vapor-phase conversion of Rh(CH2CHCH2)(CO)2 and GeH4 into RhH(CO)2 and GeH3CH2CHCH2 by exchange of ligands
functional: ωB97X-D3(BJ)
length of the newly formed Rh–H bond in the first product: 1.52 Å
Rh–H Mayer bond order in the first product (new bond): 0.92
Hirshfeld partial charge on the Rh atom of the first product: 0.08 e
length of the new germanium–carbon bond in the second reaction product: 1.96 Å
Mayer bond order of the second product's new germanium–carbon bond: 0.98
Ge Hirshfeld charge (product 2): 0.28 e